Computed values

Task: estimate the r2SCAN+SOC result for C_{Ge} in tetragonal ordered Sn0.25Si0.25Ge0.5 (P-4m2, no. 115) (1 of 16 replaced) (remark: doubtful: it includes the strain energy of another functional's geometry).
Answer: substitution energy E_sub 1.83 eV

Q: What does LDA give for In substituting for Mg in MgNi2Ga (Fm-3m) (1 in 8) (remark: doubtful: it includes the strain energy of another functional's geometry)?
A: The substitution energy E_sub is 0.23 eV.

Q: What does PBE+D3 give for S_{As} in CuPt-type GaAs0.5Sb0.5 (1 of 7 replaced) (remark: doubtful: it includes the strain energy of another functional's geometry)?
A: The substitution energy E_sub is 0.06 eV.

Q: What does LDA give for Br_{S} (site 2 of 4) in rhombohedral GeSb2S4 (R3m, no. 160) (1 of 16 replaced)?
A: The substitution energy E_sub is 0.10 eV.

Q: What does r²SCAN give for Ti_{Zr} in tetragonal ZrSeF2 (P4/mmm, no. 123) (1 of 8 replaced)?
A: The substitution energy E_sub is 1.37 eV.

Task: estimate the PBE+D3(BJ) result for As_{S} in zinc-blende ZnS (F-43m, no. 216) (1 of 16 replaced) (remark: doubtful: it includes the strain energy of another functional's geometry).
Answer: substitution energy E_sub 2.94 eV

Q: What does r²SCAN give for Zr_{Na} in cubic NaTh3 (Pm-3m, no. 221) (1 of 8 replaced) (remark: doubtful)?
A: The substitution energy E_sub is -1.24 eV.

Q: What does r²SCAN give for N substituting for C in GeSiCSn (R3m) (1 in 7)?
A: The substitution energy E_sub is -0.35 eV.

Task: estimate the PBE result for N_{C} (next to 6 Hf) in trigonal HfNbAlC (P-3m1, no. 164) (1 of 8 replaced) (remark: doubtful: it includes the strain energy of another functional's geometry).
Answer: substitution energy E_sub -1.77 eV

Q: What does PET-OMat-S (machine-learned potential) give for Si_{Ga} in beta-gallium nitride (1 of 16 replaced)?
A: The substitution energy E_sub is -1.14 eV.

Q: What does PBEsol give for Al_{Zn} (next to 3 S and 1 Te) in rhombohedral Zn6S4TeSe (R3, no. 146) (1 of 12 replaced)?
A: The substitution energy E_sub is 1.01 eV.

Q: What does PET-OMAD-S (machine-learned potential) give for Ag_{Au} in rhombohedral Mg5Au (R32, no. 155) (1 of 4 replaced)?
A: The substitution energy E_sub is 0.80 eV.

Q: What does r2SCAN+D3(BJ)-ATM give for F_{O} (4-fold site) in orthorhombic Na4SeSO8 (F222, no. 22) (1 of 16 replaced) (remark: doubtful: it includes the strain energy of another functional's geometry)?
A: The substitution energy E_sub is -0.30 eV.

Q: What does r²SCAN give for Al_{Fe} in monoclinic FeCoNi2B4 (Pm, no. 6) (1 of 4 replaced)?
A: The substitution energy E_sub is 0.99 eV.

Q: What does RPBE give for Ba_{Cs} in cubic CsHg2 (Fd-3m, no. 227) (1 of 8 replaced) (remark: doubtful: it includes the strain energy of another functional's geometry)?
A: The substitution energy E_sub is -0.19 eV.

Task: estimate the AM05 result for Au substituting for Ag in CoAgAl2 (P4/mmm) (under -3% of biaxial strain in the (001) plane (on the ordered crystal's own axes), 1 in 8) (remark: doubtful: it includes the strain energy of another functional's geometry).
Answer: substitution energy E_sub -0.51 eV

Task: estimate the r²SCAN result for Ge_{As} (site 5 of 5) in trigonal Ga2Al4PAs5 (P3m1, no. 156) (1 of 15 replaced) (remark: doubtful: it includes the strain energy of another functional's geometry).
Answer: substitution energy E_sub 2.19 eV

Q: What does PBE give for Au_{Pt} in orthorhombic RuIrPtNiAl4 (Pmmm, no. 47) (1 of 4 replaced) (remark: doubtful: it includes the strain energy of another functional's geometry)?
A: The substitution energy E_sub is 1.60 eV.

Q: What does PBE give for As_{P} in tetragonal gallium phosphate (I-4, no. 82) (1 of 5 replaced) (remark: doubtful)?
A: The substitution energy E_sub is 3.95 eV.

Q: What does PBEsol give for Sb_{Ir} in rutile iridium oxide (1 of 8 replaced) (remark: doubtful)?
A: The substitution energy E_sub is -1.34 eV.

Task: estimate the PBE result for Si_{As} in tetragonal ordered InAs0.5P0.5 (P-4m2, no. 115) (1 of 8 replaced).
Answer: substitution energy E_sub 1.54 eV

Q: What does r²SCAN give for Cr substituting for Nb in TaNbC (P3m1) (1 in 9) (remark: doubtful: it includes the strain energy of another functional's geometry)?
A: The substitution energy E_sub is 1.79 eV.

Task: estimate the SCAN result for Cr_{W} in trigonal ordered W0.5Mo0.5SeTe (P3m1, no. 156) (1 of 4 replaced) (remark: doubtful: it includes the strain energy of another functional's geometry).
Answer: substitution energy E_sub 0.39 eV

Q: What does PBE give for N_{C} in tetragonal tantalum carbide (I4/mmm, no. 139) (biaxial ε∥ = -1.6% on (001), doping level 1/16)?
A: The substitution energy E_sub is -0.81 eV.

Q: What does PBE give for Sr substituting for Ca in CaCuO2 (P4/mmm) (1 in 8) (remark: doubtful: it includes the strain energy of another functional's geometry)?
A: The substitution energy E_sub is 0.24 eV.

Q: What does revPBE+D3(BJ) give for Al substituting for Zn in Sr2ZnN2 (I4/mmm) (1 in 5) (remark: doubtful: it includes the strain energy of another functional's geometry)?
A: The substitution energy E_sub is -0.40 eV.

Task: estimate the r²SCAN result for I_{Se} in trigonal PdTeSe (P3m1, no. 156) (1 of 9 replaced).
Answer: substitution energy E_sub 0.38 eV

Q: What does r²SCAN give for substitutional vanadium on the zirconium site in trigonal ZrTa2C3 (P-3m1, no. 164) (1 of 4 replaced)?
A: The substitution energy E_sub is 1.85 eV.

Task: estimate the PBE result for V substituting for Mo in TaMoS4 (P-6m2) (under +1% of biaxial strain in the (0001) plane, 1 in 4) (remark: doubtful: it includes the strain energy of another functional's geometry).
Answer: substitution energy E_sub 0.05 eV

Q: What does PBEsol give for Sb_{Se} in rhombohedral ordered Mg0.5Hg0.5Se0.5Te0.5 (R3m, no. 160) (1 of 7 replaced)?
A: The substitution energy E_sub is 2.22 eV.

Q: What does LDA give for substitutional vanadium on the molybdenum site (site 2 of 2) in δ3-molybdenum mononitride (1 of 16 replaced) (remark: doubtful: it includes the strain energy of another functional's geometry)?
A: The substitution energy E_sub is -1.27 eV.

Task: estimate the PBEsol result for Ag substituting for Pd in ThPd (Pnma) (1 in 16).
Answer: substitution energy E_sub 1.41 eV